Simulation summary

otherwise H-covered Si(001)-2×1, gain peak (mostly the O-H stretch of OH bonded to Si) in the infrared difference spectrum (after less before, reacting groups only, field normal to the surface, 20 cm-1 line width) of the step H2O(g) → OH* + H* (at the two atoms of one dimer (bare Si and bare Ge)), 2.4 nm² cell
functional: r²SCAN+rVV10
remark: not checked against measurements; the product may have lower forms
height-matched single-line IR intensity gained per simulation cell: 7.3 km/mol